{"formula": "amorphous oxide with a metal composition of In:Ga:Zn = 4:2:3", "case": "O atom (bonded to 3 In and 1 Ga at 1.90 to 2.29 Å), melt-quench model no. 6, without defects", "xc": "r2SCAN with semicore states", "remark": "such values missed their lab check; a learned potential made the glass", "nuclear quadrupole coupling constant C_Q of ¹⁷O [MHz]": 3.73}
{"formula": "amorphous oxide with a metal composition of In:Ga:Zn = 5:1:3", "case": "O atom (bonded to 2 In and 1 Ga; 3.60 Å from the defect) at an O vacancy (charge 0; the missing O was bonded to 1 Ga and 2 Zn; nearest metals Ga at 1.6 Å, Zn at 1.7 Å, Zn at 1.8 Å, In at 3.0 Å and Ga at 3.4 Å)", "xc": "r2SCAN", "remark": "such values missed their lab check; a learned potential made the glass; the sign means little, as η is near 1", "nuclear quadrupole coupling constant C_Q of ¹⁷O [MHz]": -4.49, "quadrupole asymmetry parameter η": 0.95}
{"formula": "amorphous InGaO_x (In/Ga = 1/1)", "case": "O atom (bonded to 1 In and 2 Ga; 2.82 Å from the defect) at an O vacancy (charge +2; the missing O was bonded to 2 In and 1 Ga; nearest metals Ga at 2.5 Å, In at 2.5 Å, In at 2.6 Å, Ga at 2.7 Å and In at 3.4 Å)", "xc": "r2SCAN", "remark": "such values missed their lab check; a learned potential made the glass", "nuclear quadrupole coupling constant C_Q of ¹⁷O [MHz]": 5.91, "quadrupole asymmetry parameter η": 0.62}
{"formula": "amorphous oxide with a metal composition of In:Ga:Zn = 4:1:1", "case": "O atom (bonded to 4 In; 2.74 Å from the defect) at an O vacancy holding one H (charge -1; as H on metal; the missing O was bonded to 3 In and 1 Ga; nearest metals In at 1.6 Å, In at 1.7 Å, In at 2.5 Å, In at 3.3 Å and In at 3.4 Å)", "xc": "HSE06 on r2SCAN geometries", "remark": "such values missed their lab check; a learned potential made the glass; it may ionize in a larger cell; metals trap two of the electrons, and in HSE06 such forms are almost never as stable as charge +1", "nuclear quadrupole coupling constant C_Q of ¹⁷O [MHz]": -3.15}
{"formula": "amorphous oxide with a metal composition of In:Ga:Zn = 3:1:1", "case": "O atom (bonded to 3 In and 1 Zn; 2.85 Å from the defect) at interstitial H (charge -1; as H on metal; nearest metals Ga at 1.7 Å, In at 1.8 Å, Zn at 2.7 Å, In at 3.2 Å and In at 3.3 Å)", "xc": "HSE06 on r2SCAN geometries", "remark": "such values missed their lab check; a learned potential made the glass; usually not the lowest form at this charge", "nuclear quadrupole coupling constant C_Q of ¹⁷O [MHz]": -1.54}
{"formula": "amorphous In2O3", "case": "O atom (bonded to 4 In at 2.09 to 2.33 Å), defect-free, quenched sample 3", "xc": "r2SCAN", "remark": "such values missed their lab check; a learned potential made the glass", "nuclear quadrupole coupling constant C_Q of ¹⁷O [MHz]": -1.57, "quadrupole asymmetry parameter η": 0.49}
{"formula": "amorphous oxide with a metal composition of In:Ga:Zn = 1:4:1", "case": "O atom (bonded to 2 Ga and 2 Zn at 1.93 to 2.10 Å), melt-quench model no. 2, without defects", "xc": "r2SCAN", "remark": "such values missed their lab check; a learned potential made the glass", "nuclear quadrupole coupling constant C_Q of ¹⁷O [MHz]": -2.64, "quadrupole asymmetry parameter η": 0.41}
{"formula": "InGaZnO4 in a low-density amorphous state at 5.53 g/cm³", "case": "O atom (bonded to 2 In and 1 Zn; 3.10 Å from the defect) at an O vacancy holding two H (charge 0; as two H on metals; the missing O was bonded to 3 In and 1 Ga; nearest metals Ga at 1.9 Å, In at 2.3 Å, In at 2.4 Å, In at 2.8 Å and In at 3.6 Å)", "xc": "r2SCAN", "remark": "such values missed their lab check; a learned potential made the glass; includes a lasting rearrangement of the glass", "nuclear quadrupole coupling constant C_Q of ¹⁷O [MHz]": 4.11, "quadrupole asymmetry parameter η": 0.25}
{"formula": "amorphous oxide with a metal composition of In:Ga:Zn = 2:1:2", "case": "O atom (bonded to 2 In and 2 Ga; 2.43 Å from the defect) at an O vacancy (charge 0; the missing O was bonded to 1 In and 2 Ga; nearest metals Ga at 1.2 Å, In at 1.9 Å, Ga at 2.1 Å, Ga at 3.3 Å and Zn at 3.4 Å)", "xc": "r2SCAN", "remark": "such values missed their lab check; a learned potential made the glass; it may ionize in a larger cell", "nuclear quadrupole coupling constant C_Q of ¹⁷O [MHz]": -3.40, "quadrupole asymmetry parameter η": 0.18}
{"formula": "amorphous In-Ga oxide (In:Ga = 1:5)", "case": "O atom (bonded to 1 In and 3 Ga at 1.86 to 2.54 Å), defect-free, quenched sample 2", "xc": "r2SCAN", "remark": "such values missed their lab check; a learned potential made the glass", "nuclear quadrupole coupling constant C_Q of ¹⁷O [MHz]": -2.19, "quadrupole asymmetry parameter η": 0.81}
{"formula": "amorphous InZnO_x (In/Zn = 1/5)", "case": "O atom (bonded to 4 Zn at 1.92 to 2.12 Å) (the higher in coupling of 2 such), melt-quench model no. 1, without defects", "xc": "r2SCAN", "remark": "such values missed their lab check; a learned potential made the glass", "nuclear quadrupole coupling constant C_Q of ¹⁷O [MHz]": 3.04, "quadrupole asymmetry parameter η": 0.46}
{"formula": "amorphous InZnO_x (In/Zn = 1/1)", "case": "O atom (bonded to 2 In and 1 Zn; 3.14 Å from the defect) at an O vacancy holding two H (charge 0; as two H on metals; the missing O was bonded to 4 In; nearest metals In at 2.1 Å, In at 2.2 Å, In at 2.2 Å, In at 2.3 Å and Zn at 3.5 Å)", "xc": "r2SCAN", "remark": "such values missed their lab check; a learned potential made the glass", "nuclear quadrupole coupling constant C_Q of ¹⁷O [MHz]": 3.58, "quadrupole asymmetry parameter η": 0.86}